Calculated properties

Q: What does r2SCAN ΔSCF on r2SCAN+rVV10 geometries give for a Si atom (bonded to 3 C and N; one of 2 alike) of intact adsorbed SiMe3(NHSiMe3) on p(2×2) asymmetric-dimer phase of clean Si₀.₅Ge₀.₅(100) (adsorbed at an areal density of 0.82/nm²) (remark: not checked against measurements; one random arrangement of the alloy)?
A: The core-level Si 2p3/2 binding-energy shift relative to Si bonded to N and 3 C in gaseous SiMe3(NHSiMe3) is 0.64 eV, the initial-state part of the Si 2p3/2 shift (relative to Si bonded to N and 3 C in gaseous SiMe3(NHSiMe3)) is 2.15 eV and the final-state (screening) part of the Si 2p3/2 shift (relative to Si bonded to N and 3 C in gaseous SiMe3(NHSiMe3)) is -1.51 eV.

Q: What does PBEsol on r2SCAN+rVV10 geometries give for a slab of Pca2_1 Hf₀.₅Zr₀.₅O₂(111) in contact on both sides with the (111) surface of short-circuited iridium electrodes (6 cation planes thick, ordered alloy, fcc Ir strained to fit the film, abrupt single-domain model, polarization counted from cubic fluorite, with 1/2 O added for each outermost cation at its top interface, polarized away from the top interface) (remark: not checked against measurements)?
A: The out-of-plane electric field in the film (negative when opposite to the polarization) is -3.6 MV/cm.

Task: estimate the PBEsol + Landauer transport result for Mn on the Co site at the Σ3 (112)[11̄0] symmetric tilt GB in CaF₂-type CoSi₂ (number of solute atoms per unit GB area = 0.96 nm⁻²) (remark: the same calculation in r2SCAN missed its lab check on pure metals' clean boundaries; what a magnetic solute adds depends strongly on the functional; may not be converged).
Answer: excess specific resistance relative to the clean boundary 0.16 fΩ m², resistance-area product 1.77 fΩ m², mean probability of electron backscattering at the interface 59.1 % and ballistic Landauer conductance per unit area 0.3345 ×10¹⁵ S/m²

Task: estimate the HISS result for the point defect Zn_Ge in tetragonal GeO₂ (N↑ − N↓ equivalent to 3 μB at q = +1 and 2 μB at q = 0) (remark: such barriers missed their lab check, and real ones can be far lower).
Answer: ΔE_b for hole capture, q = 0 (classical, from potential energy curves along the configuration coordinate) 0.06 eV and non-radiative hole-capture barrier by Marcus theory, starting from charge state 0 0.06 eV

Q: What does r2SCAN+rVV10 give for an F atom (bonded to 2 Hf of the surface) of reacted NF3 (split into F2N (on N) and F (on Hf)) on aminated monoclinic HfO2(001), with 3.8 bridging NH2 and 3.8 bridging OH per nm² (coverage 0.95 per nm²) (remark: the surface is metastable, as it has a lower form; other products may be lower)?
A: The shortest F(adsorbate)–Hf(surface) bond length is 2.10 Å, the max. F-Hf bond length (adsorbate-substrate) is 2.17 Å and the height h above the top non-H atom of the adsorbate-free slab is -0.2 Å.

Task: estimate the r2SCAN meta-GGA result for a free-standing [001] NW (diameter 1.3 nm) of orthorhombic HfSi₂ (Cmcm) (30 atoms per unit cell, composition Hf₁₀Si₂₀).
Answer: proportion of bulk bonds up to 3.23 Å long missing from the unrelaxed as-cut structure 18 % and ratio of undercoordinated to total atoms N_uc/N_tot for the ideal bulk truncation 67 %

Q: What does HSE06 hybrid DFT give for the point defect Ca_Al in α-Al₂O₃ (charge +1, spin 1, about C1 symmetry, nucleus: Al with 6 O at 1.80 to 2.12 Å, 2.12 Å from the atom with the most spin)?
A: The aluminum-27 nuclear quadrupole coupling eQV_zz/h is -6.72 MHz, the electric field gradient asymmetry parameter is 0.82, the site spin magnetisation (Voronoi-cell integration) is -0.007 electrons, the s-orbital spin population in the atom's PAW sphere is -0.003 electrons, the N_p↑ − N_p↓ in the atom's PAW sphere is -0.004 electrons and the atomic d spin population ρ_d (PAW sphere) is -0.001 electrons.

Task: estimate the HSE06 ΔSCF result for a Si atom (bonded to 4 Si at 2.35 to 2.37 Å; 2.4 Å from the defect's centre; 2.0 Å into the Si0.75Ge0.25 from the interface) at a Si vacancy (charge -1; spin moment 1 μB; 3.4 Å into the Si0.75Ge0.25 from the interface) in a stack of SiO₂/Si₀.₇₅Ge₀.₂₅(001) strained to Si (remark: atoms' shifts narrowly missed their lab check; one small model of the interface; the alloy is an ordered stand-in; the mean of any spin-split line; atoms move off their sites; a bond of the stack has broken; the defect has rebonded away from its first site; the frozen core made Si's shifts 12% too large in test molecules).
Answer: Si 2p core-level shift relative to the mean binding energy inside defect-free Si₀.₇₅Ge₀.₂₅ -0.66 eV

Task: estimate the HISS result for a near-interface arsenic vacancy at the Al₂O₃/In₀.₅Ga₀.₅As(001) interface with cation termination (4.9 Å below interface 1 on the In₀.₅Ga₀.₅As side, top Al₂O₃/cation-terminated In₀.₅Ga₀.₅As(001) interface) (remark: one site in one model; one charge is only metastable; includes a wider rearrangement of the stack; the same calculation in HSE06 missed its lab check).
Answer: thermodynamic charge-state transition energy (+3/+1) from the valence band top of In₀.₅Ga₀.₅As -0.10 eV, thermodynamic charge-state transition energy (+2/+1) from the valence band top of In₀.₅Ga₀.₅As -0.40 eV, thermodynamic charge-state transition energy (+1/0) from the valence band top of In₀.₅Ga₀.₅As 1.07 eV, thermodynamic charge-state transition energy (+1/-1) from the valence band top of In₀.₅Ga₀.₅As 1.04 eV, thermodynamic charge-state transition energy (0/-1) from the valence band top of In₀.₅Ga₀.₅As 1.02 eV and thermodynamic charge-state transition energy (-1/-2) from the valence band top of In₀.₅Ga₀.₅As 1.40 eV

Task: estimate the LAK on r2SCAN geometries result for an In atom (bonded to 5 O; 3.43 Å from the defect) at an O vacancy holding one H (charge -1; as H on metal; the missing O was bonded to 2 In and 1 Ga; nearest metals In at 2.0 Å, Ga at 2.2 Å, In at 2.3 Å, In at 3.4 Å and Ga at 3.6 Å) in In-Ga-Zn oxide (amorphous, 3:1:1 metal atomic ratio) (remark: such values missed their lab check, which had only other elements; a learned potential made the glass; metals trap two of the electrons, and in HSE06 such forms are almost never as stable as charge +1).
Answer: C_Q(¹¹⁵In) 220 MHz

Q: What does RPBE at r2SCAN's lattice give for a P_N-V_N pair in GaN (charge 0, Cs symmetry, local vibrational mode: the 2nd highest of 3, mainly a stretch of Ga-P, in a phonon gap) (remark: its lab check passed, but had no case like this)?
A: The harmonic wavenumber is 445 cm-1.

Q: What does PBEsol on HSE06 geometries give for In on Sn's site next to Sb on Sn's site in rutile SnO2 (P42/mnm) (charge +1, spin 1/2, about Cs symmetry, nucleus: In with 6 O at 2.10 to 2.28 Å, part of the defect, 2.28 Å from the atom with the most spin) (remark: the isotropic part lacks core polarization)?
A: The ¹¹⁵In isotropic hyperfine constant is -53.5 MHz and the ¹¹⁵In dipolar hyperfine coupling T (A∥ = A_iso + 2T) is -1.15 MHz.

Q: What does PBEsol ΔSCF on r2SCAN+rVV10 geometries give for a Hf atom (in C12H35HfN4; bonded to 4 N, and to O of the surface) of reacted Hf(NEtMe)4 (turned into C12H35HfN4 (with H3 from the slab, on O)) on (111) face of TiN with a full O adlayer, one-third H-capped, occupying the positions of the missing next N layer (adsorbed at an areal density of 0.62/nm²) (remark: its lab check passed, but had no case like this; an idealized termination; its calibration, in a metal, may not carry over; other products may be lower; less sure for a transition metal in a compound)?
A: The Hf 4f7/2 core-level binding energy relative to E_F (calibrated against one experimental peak) is 16.77 eV.

Task: estimate the r2SCAN+rVV10 result for rock-salt GaN co-doped with 6.25 at.% Mg and 2.08 at.% W (cation basis) (unstressed, disorder represented by a single Ga₄₄Mg₃WN₄₈ quasirandom cell).
Answer: Bader charge of Ga (average) 1.76 e, Bader charge of Mg (average) 1.73 e, Bader charge of W (average) 2.62 e and Bader charge of N (average) -1.77 e

Q: What does r2SCAN meta-GGA give for a Ge_Zr-Y_Zr pair in monoclinic ZrO₂ (charge -1, atom: Y with 7 O at 2.17 to 2.40 Å, part of the defect)?
A: The QTAIM atomic charge of Y in the ground state is 2.24 e.

Task: estimate the RPA@PBEsol//r2SCAN+rVV10 result for the reaction HCl(g) → HCl(surface, split or whole) on HCl-covered Si(111):H (one H atop each top-layer Si atom, 2.6 adsorbed HCl per nm²) (surface area of 1.15 nm² per cell) (remark: r2SCAN+rVV10 missed its lab check on metals; a rebuilt layer, which a real surface needn't reach).
Answer: mean reaction energy between zero coverage and this coverage -0.53 eV

Q: What does PBE0-D3(BJ)/SMD//B3LYP-D4 with no outer waters give for the aqueous conversion of [Mg(C5H7O2)(OH)(H2O)3] (octahedral, singlet, ligand bound by 2 carbonyl O) to [Mg(C5H7O2)(OH)(H2O)2] (trigonal bipyramidal, singlet, ligand bound by 2 carbonyl O) (balanced by liquid water; ligand, in any protonation state: acetylacetonate) (remark: not checked against measurements)?
A: The ΔG°(25 °C) is -1.6 kJ/mol.

Q: What does r2SCAN meta-GGA give for a Zn atom (bonded to 4 O; 3.67 Å from the defect) (the lower in shift of 2 such) at an O vacancy (charge +2; the missing O was bonded to 2 Ga and 1 Zn; nearest metals Ga at 1.9 Å, Zn at 2.2 Å, Zn at 3.3 Å, Zn at 3.5 Å and Zn at 3.5 Å) in non-crystalline Ga-Zn oxide of metal composition Ga:Zn = 1:5 (remark: not checked against measurements; a learned potential made the glass; includes a lasting rearrangement of the glass; without the cell's charged background, about 0.2 eV higher per unit of positive charge; with the core hole its sign may differ)?
A: The initial-state Zn 1s core-level shift (CLS) from the mean Zn binding energy in the defect-free film is -0.16 eV and the Zn 1s binding energy shift in the initial-state approximation, relative to the same atom without the defect is -0.04 eV.

Task: estimate the r2SCAN meta-GGA result for fcc Cu Σ3(112)[11̄0] symmetrical tilt grain boundary with Ga solute (solute swapped for a Cu atom 3.2 Å from the plane of the boundary, one per 0.63 nm² of boundary area) (remark: this method missed its lab check).
Answer: segregation energy relative to a substitutional site in bulk Cu (negative = favorable segregation) -0.01 eV

Task: estimate the r2SCAN meta-GGA result for an O atom (bonded to 3 Ga; 2.74 Å from the defect) at an O vacancy holding two H (charge 0; as two H on metals; the missing O was bonded to 3 Ga; nearest metals Ga at 1.9 Å, Ga at 2.2 Å, Ga at 2.6 Å, Ga at 2.7 Å and Ga at 2.9 Å) in am-Ga₂O₃ (remark: not checked against measurements; a learned potential made the glass; with the core hole its sign may differ).
Answer: initial-state O 1s core-level shift (CLS) from the mean O binding energy in the defect-free film -0.51 eV and O 1s binding energy shift in the initial-state approximation, relative to the same atom without the defect -0.10 eV

Q: What does HSE06 hybrid DFT give for a Sn_Ga-V_Ga pair in monoclinic ZnGaInO₄ (P2/m) (ordered cations, spin moment of 1 μB in the -1 charge state and 0 μB in the -2 charge state) (remark: one charge is never the lowest (negative U); the carrier changes its orbital on the way; such barriers missed their lab check, and real ones can be far lower)?
A: The height of the crossing point above the initial-state minimum in the configuration coordinate diagram, electron capture at q = -1 is 0.05 eV, the Marcus activation energy for electron capture by the defect in charge state -1 is 0.15 eV and the non-radiative hole-capture barrier by Marcus theory, starting from charge state -2 is 0.03 eV.

Task: estimate the r2SCAN+rVV10 result for the band of the skeletal bend at N bonded to two Al and two C (mixed with the symmetric Al-N stretch of N bonded to two Al and two C; one mode per cell) at the reacting site after the step SiMe3* → SiMe2* + Me* (earlier: SiMe3(NMe2) dissociates at its bond to NMe2) on bare (111)-oriented Al (in-plane cell area of 1.1 nm²) (remark: not checked against measurements; the product may have lower forms).
Answer: IR intensity per cell with the field normal to the surface 2.6 km/mol

Task: estimate the HSE06-D3(BJ)//r2SCAN+rVV10 result for the reaction H2O(g) + C2H5* → OH* + C2H6(g) (exchange with a surface group; the molecule's H atom bonds to the surface group's C atom, and the rest of the molecule stays on the surface) at a surface Al atom on AlN(0001) surface, elsewhere covered by H (H on three top atoms in four, a neighbouring Al bears H, 1.00 nm² cell) (remark: not checked against measurements; the surface rearranged as it relaxed).
Answer: reactant adsorption energy (negative if bound) -2.07 eV, final-state energy with the by-product desorbed, referenced to the isolated reactants -1.41 eV, E(adsorbed products before desorption) − E(separated reactants) -2.19 eV and desorption energy of the gaseous byproduct 0.78 eV

Task: estimate the HSE06 hybrid DFT result for interstitial Au in GeAsSe (Pnna).
Answer: minimum Au–As interatomic distance in charge state +1 2.48 Å and minimum Au–Se interatomic distance in charge state -1 2.41 Å

Task: estimate the HSE06 ΔSCF on r2SCAN+rVV10 geometries result for a surface O atom (bonded to H and Si, and to Mg of the adsorbate; level with the adsorbate-free surface's top heavy atom; one of 2 alike) beside the adsorbed product of the step O-Mg(C5H5)* + O3 → O-Mg(C5H5O3)* (earlier: MgCp2 binds at O-H and loses Cp as CpH) on (101) face of alpha-cristobalite SiO₂ carrying 4.9 hydroxyls per square nanometre as single silanols (adsorbed at an areal density of 0.61/nm²) (remark: its lab check passed, but had no case like this; the product may have lower forms).
Answer: O 1s core-level binding energy (CLBE, from the surface's pre-adsorption vacuum level, aligned to one measured peak) 539.06 eV and XPS chemical shift of O 1s from the substrate component 1.10 eV

Q: What does r2SCAN molecular dynamics give for the recoil ejection of O from the surface of fluorinated cubic bixbyite In₂O₃(111) with 3.4 bridging F/nm² (individual trajectory of oxygen recoiling perpendicularly outward from 0.63 Å below the slab's highest atom, initial kinetic energy 6.958 eV, 3 O–In bonds to the surface, 0 K, 1.78 nm² cell)?
A: The peak pull-back force F_max(O) is 4.62 eV/Å, the O height change z − z_0 at the peak restoring force is 1.07 Å, the ejection angle from the surface normal as the O clears the surface is 30 °, the kinetic energy of O parallel to the surface at the moment of escape is 0.11 eV, the slab kinetic energy as the O atom clears the surface is 0.46 eV and the maximum atomic displacement in the slab as the O atom clears the surface is 0.36 Å.

Task: estimate the r2SCAN+rVV10 + transition-state theory with a kT/h prefactor result for a normal Si-O bond at the orthorhombic HfO₂(100)/amorphous SiO₂ interface (0.6 Å into the amorphous SiO2 from interface 1, total charge 0, reaction: Si-O + H2 → Si-H + H-O) (remark: one path at one site in one model; may include a change elsewhere in the stack; not checked against measurements).
Answer: log10(k_forward [s⁻¹]), ZPE included, at 125 °C -24.8, log10(k_forward [s⁻¹]), ZPE included, at 400 °C -9.2, log10 of the backward rate constant in s⁻¹, including ZPE correction, at 125 °C 7.1 and log10 of the backward rate constant in s⁻¹, including ZPE correction, at 400 °C 9.7

Q: What does DFT (PBEsol) give for randomly placed In atoms on Ru sites in Ru (P63/mmc) (12.0 per 100 lattice sites)?
A: The r.m.s. atomic displacement √⟨u²⟩ relative to the lattice sites is 0.10 Å and the largest principal strain against the perfect crystal at equal volume, in any cell, uncertain by up to 2 points is 0.8 %.

Task: estimate the rev-vdW-DF2 result for the band of the symmetric Mo-N stretch of N bonded to C and three Mo (mixed with the motion of the slab's own bonds; one mode per cell) at the reacting site after the step NMe2* → NMe* + CH3* (earlier: NMe2 is adsorbed alone) on bare Mo(110) (1.1 nm² cell) (remark: not checked against measurements; the product may have lower forms).
Answer: IR intensity per cell with the field normal to the surface 0.1 km/mol

Task: estimate the harmonic transition-state theory on r2SCAN+rVV10//rev-vdW-DF2 result for the reaction Rh(MeCp)(chd)* → Rh(MeCp)* + chd* on Rh(211) precovered with 7.9 O per nm² (1.78 nm² cell, chd: 1,3-cyclohexadiene) (remark: the same calculation in rev-vdW-DF2 missed its lab check on clean surfaces' barriers; the layer rearranges into a higher form than its reference, and a lower one may exist; an adsorbate's ring lies on the surface, and has nearly left its metal; the barrier may be too high, as the path starts above the reactants' lowest state; the surface itself rearranges; the slab's lower magnetic state isn't used; may be too fast, as any rise to the separated fragments isn't counted).
Answer: log10(k_f/s⁻¹) at 200 °C 4.8, log10(k_f/s⁻¹) at 300 °C 6.1 and log10(k_f/s⁻¹) at 400 °C 7.1

Task: estimate the transition-state theory with Eckart tunneling on ωB97M-V//ωB97X-D3(BJ) result for the ligand-exchange pathway from MoO₂I₂ + BCl₃ to MoO₂ClI + BCl₂I in the gas phase (remark: not checked against measurements; a lower saddle may exist).
Answer: log₁₀ reaction probability per collision (100 °C, high-pressure limit) -14.0, log₁₀ reaction probability per collision (200 °C, high-pressure limit) -12.2, log₁₀ reaction probability per collision (300 °C, high-pressure limit) -11.0 and log₁₀ reaction probability per collision (400 °C, high-pressure limit) -10.1

Q: What does optB86b-vdW on r2SCAN geometries give for vacancy-mediated migration of La in cubic Al₂Pt (Fm3̄m) (substitutional on the Al site, paired with an Al vacancy, chemical potentials limited by the elemental phases or spontaneous vacancy formation, competing compounds neglected) (remark: the same calculation in r2SCAN missed its lab check; may not be converged with the cell's size; diffusion in real samples may be far faster)?
A: The E_a for diffusion, equilibrium c_v, Pt-rich is 1.09 eV and the E_a for diffusion, equilibrium c_v, Al-rich is 2.41 eV.